DFT results

Nb$_{9}$Bi$_{2}$S$_{16}$ in Cm, No. 8 (closely spaced dopants) was studied in optB88-vdW (remark: doubtful: it includes the strain energy of another functional's geometry), where its interaction energy of the pair (negative for attraction) equals 0.114 eV.
Within HSE06, Zr$_{2}$AlFe$_{7}$Au$_{2}$ in Pm, No. 6 (widely separated impurity pair) (remark: doubtful: it includes the strain energy of another functional's geometry) is found to have an interaction energy of the pair (negative for attraction) of -0.008 eV.